Calculated properties

We ran r²SCAN on the (103) surface of stannite Cu2CdSiTe4 [I-42m] and found that its surface energy is 0.41 J/m².
We ran r²SCAN on the (110) surface of Ni2Be intermetallic [#139] and found that its surface energy is 2.64 J/m².
We ran r²SCAN+rVV10 on the (010) surface of double perovskite Ca2MgTeO6 and found that its surface energy is 1.65 J/m².
When the (102) surface of LaPd2Al2 intermetallic [#129] is calculated with r²SCAN, the surface energy is 1.32 J/m².
We ran r²SCAN on the (51-3) surface of Ba2Cu2HfS5 [C2/m] and found that its surface energy is 0.44 J/m².
We ran r²SCAN on the (110) surface of CuIn5Se4S4 [#216] and found that its surface energy is 0.44 J/m².
When the (102) surface of BiCuOSe [P4/nmm] is calculated with r²SCAN, the surface energy is 0.46 J/m².
When the (112) surface of Au8Zn2Sb [C2/m] is calculated with r²SCAN, the surface energy is 0.72 J/m².
We ran r²SCAN on the (012) surface of K3GaS3 (potassium gallium sulfide) [#14] and found that its surface energy is 0.27 J/m².
When the (101) surface of Rh2TaGa intermetallic [#139] is calculated with r²SCAN, the surface energy is 2.39 J/m².
We ran r²SCAN on the (10-12) surface of ScHf3Zr2 [P-62m] and found that its surface energy is 2.02 J/m².
When the (010) surface of Sm3GaC (samarium gallium carbide) [#62] is calculated with r²SCAN, the surface energy is 1.12 J/m².
We ran r²SCAN on the (112) surface of LaMg6Zn2 [P4/mmm] and found that its surface energy is 0.81 J/m².
We ran r²SCAN on the (20-1) surface of CsBi5S8 [C2/m] and found that its surface energy is 0.18 J/m².
When the (2-1-13) surface of Ni4Al3Si (nickel aluminum silicide) [#146] (no spin) is calculated with r²SCAN, the surface energy is 1.99 J/m².
When the (031) surface of Sr3Ag2Ga9 intermetallic [#71] is calculated with r²SCAN, the surface energy is 0.85 J/m².